With DFT-LDA, we obtain for Br5ClI2Pt2 (space group Cm) (remark: doubtful: it includes the strain energy of another functional's geometry) an energy of mixing from PtCl3I and PtBr3I in the C2/m structure of 4.466 meV/atom.